Computed values

According to RPBE//r2SCAN+rVV10, the reaction O-H* + O-Mg(C5H5)* → (O)2Mg* + CpH (later ligand exchange; following O-H* + MgCp2 → O-Mg(C5H5)* + CpH; the grafted Mg is bonded to two O and one OH of the surface) on hydroxylated monoclinic-phase HfO2(001) at 7.6 bridging OH per nm² (1.06 nm² cell) (remark: not checked against measurements) has an energy of reaction including desorption of the gaseous product of 1.55 eV, a reaction energy to the separated products, at the best site found of 0.25 eV, a reaction energy to the adsorbed products, before desorption of 0.98 eV and an energy of desorption of the volatile reaction product of 0.57 eV. According to RPBE//r2SCAN+rVV10, the etch step (*Si)GeCl3 + *Si-Cl → *Si-*Si + GeCl4(g), where the two that stay were already bonded before the step (GeCl4 leaving, with a neighbour's Cl; once the site has reacted with 2 HCl) on Si0.5Ge0.5(100)-(2×1), with one Cl on each dimer atom (at the Ge that starts bonded to Cl at 2.15, Cl at 2.16, Cl at 2.16 and Si at 2.45 Å, whose 2.45 Å bond breaks, 1.22 nm² cell) (remark: not checked against measurements; includes the strain of a crowded layer; may include the relief of strain in an etched pit; one random arrangement of the alloy) has a reaction energy to the adsorbed products, before desorption of 0.09 eV. According to RPBE//r2SCAN+rVV10, the etch step (*Si)2(*SiI)SiI → the surface without it + SiI2(g) (SiI2 leaving, with its neighbour's I) on Si(100)-(2×1) slab fully I-capped at the dimers, one I per dimer atom (1.18 nm² cell) (remark: not checked against measurements; for the first to leave a perfect terrace; includes the strain of a crowded layer; the product is barely a minimum) has a reaction energy to the adsorbed products, before desorption of 3.05 eV. At the HSE06-D3(BJ)//r2SCAN+rVV10 level, the reaction O-H* + O-Mn(iPr-amd)* → (O)2Mn* + HiPr-amd (later ligand exchange; following O-H* + Mn(iPr-amd)2 → O-Mn(iPr-amd)* + HiPr-amd; the grafted Mn is bonded to one O and one OH of the surface; iPr-amd = N,N'-diisopropylacetamidinato) on amorphous SiO2 with 4.1 OH/nm² (1.45 nm² cell) (remark: not checked against measurements; a second program differs on some of this step's energies; one patch of a glass that a learned potential made) shows an energy change of reaction, final state = separated products of 1.52 eV, a reaction energy to the adsorbed products, before desorption of -0.39 eV and a desorption energy of the volatile product of 1.92 eV. At the RPBE//rev-vdW-DF2 level, the reaction Ir(cod)(Cp)* + H* → Ir(cod)* + CpH* on Ir(100) (cod: 1,5-cyclooctadiene) (remark: this method puts whole depositions too far uphill) shows a reaction energy with each species adsorbed separately of -2.68 eV. According to rev-vdW-DF2, SiClI3(ads) → SiClI2(ads) + I(ads) on tetragonal MoSi2(110) (Mo/Si termination) (remark: not checked against measurements) has a reaction energy with each species adsorbed separately of -0.80 eV. At the rev-vdW-DF2//r2SCAN+rVV10 level, the etch step (*N)3Si(NH2) + HCl(g) → (*N)2SiCl(NH2) + *NH (HCl breaking the Si-N back bond) on amorphous Si3N4 with 4.3 NH2 and 4.3 NH per nm² (at a site where one Si atom starts bonded to N at 1.73, N at 1.73, N at 1.79, N at 1.79 Å, 1.16 nm² cell) (remark: not checked against measurements; its edge-sharing tetrahedra may be unusually reactive; one patch of a glass that a learned potential made; one site of one small amorphous model; the surface is metastable, as it has a lower form) shows a reaction energy ΔEr from the isolated reactants to the product of 0.32 eV. At the rev-vdW-DF2 level, the reaction CHCHCHCCH* → CHCHCH* + CHC* on Al-terminated NiAl(100) (remark: not checked against measurements) shows a reaction energy with each species adsorbed separately of -0.14 eV. At the rev-vdW-DF2 level, the surface reaction CCHCHCHCC_ads → CCCHCHCC_ads + H_ads on single-crystal Rh(100) (remark: not checked against measurements) shows a reaction energy with each species adsorbed separately of -0.16 eV. At the optB88-vdW//rev-vdW-DF2 level, breakdown of SiIN(CH3)2 already adsorbed on Si/Ti-terminated Ti5Si3(0001) into N(CH3)2* and SiI* (remark: not checked against measurements; the program warned about an electronic state) shows a reaction energy with each species adsorbed separately of 0.22 eV. At the RPBE//rev-vdW-DF2 level, the surface reaction CH3N_ads → CH2N_ads + H_ads on single-crystal Pt(111) (remark: not checked against measurements) shows a reaction energy with each species adsorbed separately of 0.44 eV. According to rev-vdW-DF2//r2SCAN+rVV10, the etch step (*Ge)3GeF + H(g) → (*Ge)2GeHF + *Ge• (H• breaking the Ge-Ge back bond) on (111)-oriented germanium in which every top surface atom carries one F atom (1.25 nm² cell) (remark: not checked against measurements; a structure isn't fully relaxed) has an energy of the product state with respect to the non-interacting reactants of -1.26 eV. According to optB88-vdW//rev-vdW-DF2, the elementary step *Al(N(CH3)2)2Cl → *Al(N(CH3)2)Cl + *N(CH3)2 over the Al–Ru-terminated RuAl (110) facet (remark: this method puts whole depositions too far uphill) has a reaction energy with each species adsorbed separately of 0.45 eV. According to RPBE//rev-vdW-DF2, the loss of one H atom from adsorbed HCHO to the Mo(110) surface, leaving HCO* and H*, at a C6H6 precoverage of 1.7 per nm² (1.75 nm² cell) (remark: not checked against measurements) has a reaction energy with each species adsorbed separately of -0.42 eV. According to rev-vdW-DF2, CC(O)CHC(C)O* → CCCHC(C)O* + O* on η2-CuAl(001) (Al/Cu-terminated, axis convention b < c < a) (remark: not checked against measurements; the surface itself rearranges) has a reaction energy with each species adsorbed separately of -0.87 eV. At the RPBE//rev-vdW-DF2 level, the reaction AlH3I* → AlH2I* + H* on Al/Cu-terminated θ-CuAl2(101) (remark: this method puts whole depositions too far uphill) shows a reaction energy with each species adsorbed separately of -0.45 eV. At the HSE06-D3(BJ)//r2SCAN+rVV10 level, the etch step (*N)(*O)2Si(NH2) + HF(g) + NH3(g) → (*O)2SiF(NH2) + *NH + NH3(g) (HF breaking the Si-N back bond, with NH3 as the proton's relay) on amorphous Si2N2O terminated with 1.7 NH2, 3.4 OH and 3.4 NH groups per nm² (at the Si that starts bonded to O at 1.63, O at 1.64, N at 1.71 and N at 1.72 Å, whose 1.72 Å bond breaks, 1.18 nm² cell) (remark: not checked against measurements; one patch of a glass that a learned potential made; one site of one small amorphous model; the surface is metastable, as it has a lower form) shows a reaction energy ΔE at the most favourable site found (isolated reactants to isolated products) of -0.52 eV. At the PBE0-D3(BJ) on r2SCAN+rVV10 geometries level, the reaction Sc-O + HF → Sc-F + H-O of one molecule with one Sc-O bond in Sc2O3 (amorphous) (at one 2.04 Å bond picked as typical, with the attacked Sc bonded to 5 O, and the leaving O to 4 Sc at angles of 88°, 89° and 134° to the bond) (remark: the same calculation in r2SCAN+rVV10 missed its lab check on reaction energies; a learned potential made the glass; other bonds change too; the search is unsure in glasses with a metal; the molecule falls apart with no barrier; the attacked bond doesn't fully break) shows a ΔEr with respect to the isolated gas molecule and the empty glass host (exothermic if < 0) of -0.76 eV. According to r2SCAN+rVV10//rev-vdW-DF2, the decomposition of SiH3CH3* to CH3* + SiH3* on acac-covered Ni/Si-terminated NiSi(111) at 1.9 acac/nm² (1.54 nm² cell, acac: acetylacetonate) (remark: not checked against measurements) has a reaction energy with each species adsorbed separately of -1.10 eV. At the r2SCAN+rVV10//rev-vdW-DF2 level, the surface reaction SiICH2CHCH2_ads → SiCH2CHCH2_ads + I_ads on CoSi2(110), Co/Si termination (remark: not checked against measurements; the surface itself rearranges) shows a reaction energy with each species adsorbed separately of -0.33 eV. At the r2SCAN+rVV10//rev-vdW-DF2 level, the reaction SiH3CH3* → SiH2CH3* + H* on Si-terminated IrSi(011) (axes b < a < c) precovered with 7.6 Si per nm² (1.57 nm² cell) (remark: not checked against measurements) shows a reaction energy with each species adsorbed separately of -1.19 eV. At the RPBE//r2SCAN+rVV10 level, the etch step *OH + *OH → *O + H2O(g) (H2O forming from OH and a neighbouring OH; once the site has reacted with 2 HF) on β-Ga2O3(010) surface without terminating groups (1.37 nm² cell) (remark: not checked against measurements; other bonds change too; the initial surface may have a lower form; the surface is metastable, as it has a lower form) shows a reaction energy (to the separated products, at the best site found) of 2.24 eV. At the RPBE//rev-vdW-DF2 level, Al(CH3)Cl* → Al(CH3)* + Cl* on the Al-terminated Ni2Al3(10-11) surface (remark: this method puts whole depositions too far uphill) shows a reaction energy with each species adsorbed separately of -0.53 eV. At the PBE0-D3(BJ) on r2SCAN+rVV10 geometries level, the reaction Si-O + NH3 → Si-NH2 + H-O of one molecule with one Si-O bond in TiSi2O6 (amorphous) (at one 1.61 Å bond picked as typical, with the attacked Si bonded to 4 O, and the leaving O to 2 Si at an angle of 134° to the bond) (remark: the same calculation in r2SCAN+rVV10 missed its lab check on reaction energies; a learned potential made the glass; other bonds change too; the search is unsure in glasses with a metal; the attacked bond doesn't fully break; counted from a lower form of the glass) shows a ΔEr with respect to the isolated gas molecule and the empty glass host (exothermic if < 0) of 0.93 eV.